First-principles data

| formula | space group | functional | remark | result |
|---|---|---|---|---|
| La3ScS6 | Pnnm | r2SCAN shifted to the HSE06 gap | - | computed onset above band gap 0.79 eV; onset of direct absorption at 10 per μm 3.21 eV; direct absorption at 589 nm 0.99 per μm; efficiency of an ideal solar cell 0.5 μm thick by direct absorption 13.3 % |
| Ti3O(PO4)3 | P21/m | r2SCAN+U shifted to the HSE06 gap | - | computed onset above band gap 0.36 eV; onset of direct absorption at 10 per μm 4.44 eV; direct absorption at 589 nm 0.28 per μm; efficiency of an ideal solar cell 0.5 μm thick by direct absorption 9.7 % |
| RbCu2P2S6 | P-1 | r2SCAN+rVV10 shifted to the HSE06 gap | - | computed onset above band gap 0.08 eV; onset of direct absorption at 10 per μm 0.63 eV; direct absorption at 589 nm 1.5 per μm; efficiency of an ideal solar cell 0.5 μm thick by direct absorption 14.5 % |
| Ca2Ag5F12 | P-1 | r2SCAN shifted to the HSE06 gap | - | computed onset above band gap 0.09 eV; onset of direct absorption at 10 per μm 1.84 eV; efficiency of an ideal solar cell 0.5 μm thick by direct absorption 25.2 % |
| ZrTiRh2Sb2 | Pm | r2SCAN shifted to the HSE06 gap | - | computed onset above band gap 0.56 eV; onset of direct absorption at 10 per μm 2.36 eV; direct absorption at 589 nm 1.7 per μm; efficiency of an ideal solar cell 0.5 μm thick by direct absorption 16.0 % |
| Sr3Pm2UP6 | C2/m | r2SCAN+rVV10 shifted to the HSE06 gap | 4f levels left out | computed onset above band gap 0.06 eV; onset of direct absorption at 10 per μm 1.64 eV; direct absorption at 589 nm 29 per μm; efficiency of an ideal solar cell 0.5 μm thick by direct absorption 30.7 % |
| Na3GaAs2 | Ibam | r2SCAN+rVV10 shifted to the HSE06 gap | - | computed onset above band gap 0.08 eV; onset of direct absorption at 10 per μm 2.00 eV; direct absorption at 589 nm 17 per μm; efficiency of an ideal solar cell 0.5 μm thick by direct absorption 29.4 % |
| HgGaSCl | P3m1 | r2SCAN+rVV10 shifted to the HSE06 gap | - | computed onset above band gap 0.89 eV; onset of direct absorption at 10 per μm 2.63 eV; direct absorption at 589 nm 0.00 per μm; efficiency of an ideal solar cell 0.5 μm thick by direct absorption 9.0 % |
| TbErAg2Se4 | Cmm2 | r2SCAN shifted to the HSE06 gap | 4f levels left out | computed onset above band gap 0.50 eV; onset of direct absorption at 10 per μm 3.05 eV; direct absorption at 589 nm 0.0088 per μm; efficiency of an ideal solar cell 0.5 μm thick by direct absorption 11.6 % |
| Ag2CuMgCl6 | P1 | r2SCAN shifted to the HSE06 gap | - | computed onset above band gap 0.05 eV; onset of direct absorption at 10 per μm 2.00 eV; direct absorption at 589 nm 28 per μm; efficiency of an ideal solar cell 0.5 μm thick by direct absorption 22.3 % |
| Li2Cu2ZrS4 | C2/m | r2SCAN shifted to the HSE06 gap | - | computed onset above band gap 0.50 eV; onset of direct absorption at 10 per μm 2.51 eV; direct absorption at 589 nm 4.5 per μm; efficiency of an ideal solar cell 0.5 μm thick by direct absorption 20.4 % |
| CsLa2AgS4 | Cmcm | r2SCAN+rVV10 shifted to the HSE06 gap | - | computed onset above band gap 1.03 eV; onset of direct absorption at 10 per μm 3.63 eV; direct absorption at 589 nm 0.00 per μm; efficiency of an ideal solar cell 0.5 μm thick by direct absorption 6.3 % |